DFT results

At the DFT (PBEsol) level, Sc5Au4In (P4/mmm) shows a frequency of the lowest Γ-point optical mode (negative values denote imaginary frequencies) of 40.37 cm^-1.